Simulation summary

HSE06 predicts that Re on Zn's site in wurtzite ZnO in P63mc (charge +2, spin 3/2, about Cs symmetry, nucleus: Zn with 4 O at 1.90 to 2.15 Å, 3.02 Å from the atom with the most spin) has an eQV_zz/h (⁶⁷Zn) of 36.9 MHz, a η of 0.38, a spin density integrated over the atom's Voronoi cell of 0.009 electrons, a site-projected net spin of s character (PAW sphere) of 0.004 electrons, a p-projected spin magnetization within the atom's PAW sphere of 0.001 electrons and a Nd↑ − Nd↓ in the atom's PAW sphere of 0.003 electrons.